In experiments on SnO2 (phase not stated), the band gap is 3.5 eV (approximate value, undoped n-type). Within GW (G0W0 from PBEsol), SnO2 in P3221 is found to have a calculated band gap of 3.39 eV. Within PET-MAD-S 1.6 (machine-learned potential), Pb5SSe2Te2 in Imm2 is found to have a formation energy of -0.59 eV per atom. ordered Hf$_{0.5}$Zr$_{0.5}$N in P4/mmm, No. 123 was studied in DFT-PBE, where its density of states within about 0.2 eV of the Fermi level equals 0.303 states/eV per atom and its mean Fermi velocity equals 10.42 10⁵ m/s. GaScBN$_{3}$ in P3m1, No. 156 (on the lattice of GaAlBN3) was studied in DFT-PBE, where its electron effective mass equals 0.85 electron masses. SnReS3Se in P3m1 (+0.75% biaxial strain in the (0001) plane) was studied in PBE+D3(BJ), where its strain normal to the (0001) plane equals -0.497 %. PbGeC$_{2}$ in P-4m2, No. 115 (-2% uniaxial strain along [110]) was studied in PBE+D3, where its lowest optical phonon at the zone centre (negative if imaginary) equals 139.4 cm⁻¹. PtPdNi$_{2}$Ge$_{4}$ in Pm, No. 6 (+0.75% biaxial strain in the (001) plane) was studied in MACE-MPA-0 (machine-learned potential), where its energy relative to the unstrained cell equals 0.887 meV/atom and its mean in-plane stress, positive in tension equals 1.230 GPa. Within DFT-PBEsol, FeCoPtNi in Pmmm, No. 47 (+1.5% uniaxial strain along [010], other dimensions held) is found to have a mean distance to the nearest neighbour of 2.567 Å, a shortest distance from Ni to its first shell of neighbours of 2.567 Å and a longest distance from Ni to its first shell of neighbours of 2.604 Å. Pt$_{5}$HgP in P4/mmm, No. 123 was studied in DFT-PBE, where its density of states within about 0.2 eV of the Fermi level equals 0.452 states/eV per atom. MnFeC$_{2}$O$_{6}$ in R-3, No. 148 (+1.5% biaxial strain in the (0001) plane) was studied in DFT-PBE, where its strain normal to the (0001) plane equals -1.524 %. Zn$_{3}$InAlO$_{6}$ in R3m, No. 160 was studied in PET-MAD-S 1.6 (machine-learned potential), where its lowest optical phonon at the zone centre (negative if imaginary) equals 55.01 cm⁻¹. ordered LiTa$_{0.5}$Nb$_{0.5}$O$_{3}$ in R3, No. 146 (+0.8% biaxial strain in the (0001) plane) was studied in AM05, where its hole mass (harmonic mean over directions) equals 2.056 m_e, its energy relative to the unstrained cell equals 0.879 meV/atom and its mean in-plane stress, positive in tension equals 1.639 GPa. HfZr3O8 in I-42m (at 3 GPa) was studied in rVV10, where its electron effective mass equals 0.81 electron masses. Within DFT (LDA), Ag$_{2}$CuSn in P3m1, No. 156 (at 6 GPa) is found to have a volume of 16.2 Å³ per atom. Within optB88-vdW, ZrNbCN in P4/mmm, No. 123 is found to have a volume of 11.8 Å³ per atom. A freestanding sheet of ZrS$_{2}$ (+2% biaxial strain in its plane) was studied in DFT-PBE, where its lowest optical phonon at the zone centre (negative if imaginary) equals 138.2 cm⁻¹.